BiTaC<sub>2</sub> in P3m1
functional: LDA
density of states within about 0.4 eV of the Fermi level: 0.346 states/eV per atom

Sn4S2Se3Te3 in P3m1
functional: r2SCAN+rVV10
density of states within about 0.4 eV of the Fermi level: 0.211 states/eV per atom

AlB<sub>2</sub>P<sub>3</sub> in P-3m1
functional: r2SCAN+D3(BJ)
density of states within about 0.4 eV of the Fermi level: 0.229 states/eV per atom

Hf<sub>3</sub>Nb<sub>2</sub>O<sub>10</sub> in I4/mmm, +2.4% equibiaxial strain in (001), other strain components zero
functional: r2SCAN
remark: doubtful: the average over energy may be far from the value at the Fermi level itself, and can even change the other way
density of states within about 0.4 eV of the Fermi level: 0.541 states/eV per atom

V3CrO8 in Cmmm
functional: PBEsol
density of states within about 0.4 eV of the Fermi level: 0.461 states/eV per atom
spin polarisation near the Fermi level: 66.68 %
largest spin moment on one atom: 1.996 μB

Cu<sub>2</sub>SnTe<sub>3</sub> in Cc
functional: LDA
density of states within about 0.4 eV of the Fermi level: 0.258 states/eV per atom

CrNbAs2Cl2 in P2/m
functional: PBEsol
density of states within about 0.4 eV of the Fermi level: 0.622 states/eV per atom
largest spin moment on one atom: 2.183 μB

CrFeCo<sub>6</sub>Si<sub>8</sub> in R3
functional: PBE
remark: doubtful
density of states within about 0.4 eV of the Fermi level: 0.676 states/eV per atom
spin polarisation near the Fermi level: -25.96 %

Cr-Fe-Pt compound CrFePt2 in Pmmm, no. 47
functional: r2SCAN
density of states within about 0.4 eV of the Fermi level: 0.690 states/eV per atom
largest spin moment on one atom: 3.269 μB

Al<sub>3</sub>B<sub>5</sub>N<sub>8</sub> in P3m1, at a pressure of 2 GPa
functional: r2SCAN
density of states within about 0.4 eV of the Fermi level: 0.161 states/eV per atom

spinel CoNi<sub>2</sub>S<sub>4</sub>
functional: LDA
density of states within about 0.4 eV of the Fermi level: 0.514 states/eV per atom

AuGaTe2 in P4/mmm, P4/mmm order with 50% unlike pairs
functional: PBE
density of states within about 0.4 eV of the Fermi level: 0.433 states/eV per atom

GaB<sub>5</sub>N<sub>3</sub>P<sub>3</sub> in P3m1, at a pressure of 3 GPa
functional: r2SCAN+D3(BJ)
density of states within about 0.4 eV of the Fermi level: 0.092 states/eV per atom

TaNbTi<sub>2</sub>Al<sub>12</sub> in Pmmm
functional: BLYP
density of states within about 0.4 eV of the Fermi level: 0.315 states/eV per atom

Ti2V4TaNbSi8 in Amm2, -2.4% uniaxial strain along [100], other dimensions held
functional: LDA
density of states within about 0.4 eV of the Fermi level: 0.629 states/eV per atom

GaBiTe<sub>4</sub> in P2/m
functional: r2SCAN+D3(BJ)
density of states within about 0.4 eV of the Fermi level: 0.410 states/eV per atom

Ba<sub>2</sub>MnCdO<sub>4</sub> in P4/mmm, +2.4% equibiaxial strain in (001), other strain components zero
functional: PBEsol
density of states within about 0.4 eV of the Fermi level: 0.157 states/eV per atom
largest spin moment on one atom: 2.363 μB
mean in-plane stress, positive in tension: 4.489 GPa

Pt<sub>3</sub>CoNi<sub>8</sub> in Pmmm
functional: PBE
density of states within about 0.4 eV of the Fermi level: 1.401 states/eV per atom
spin polarisation near the Fermi level: -54.49 %
largest spin moment on one atom: 1.817 μB

ordered Ta<sub>0.25</sub>Nb<sub>0.75</sub>O<sub>2</sub> in Cmmm, -0.5% strain applied along the [001] axis
functional: r2SCAN
density of states within about 0.4 eV of the Fermi level: 0.331 states/eV per atom
energy relative to the unstrained cell: 0.188 meV/atom
uniaxial stress, positive in tension: -0.863 GPa

As8Se9 in R-3m, on the lattice of As8Te9
functional: PBE
remark: doubtful
density of states within about 0.4 eV of the Fermi level: 0.130 states/eV per atom

Co<sub>2</sub>NiAg<sub>2</sub>CuAl<sub>6</sub> in Pmm2
functional: PBEsol
density of states within about 0.4 eV of the Fermi level: 0.371 states/eV per atom
spin polarisation near the Fermi level: -4.50 %
largest spin moment on one atom: 0.447 μB

Cs<sub>2</sub>LiMnC<sub>6</sub>N<sub>6</sub> in Fm-3m
functional: PBE
remark: doubtful
density of states within about 0.4 eV of the Fermi level: 0.233 states/eV per atom
spin polarisation near the Fermi level: -100 %

Sn<sub>8</sub>C<sub>7</sub>Ge in P3m1, (0001) in-plane biaxial strain of -0.8%
functional: r2SCAN
density of states within about 0.4 eV of the Fermi level: 0.142 states/eV per atom

dititanium carbide in Fd-3m, (110) in-plane biaxial strain of -0.8%
functional: PW91
density of states within about 0.4 eV of the Fermi level: 0.540 states/eV per atom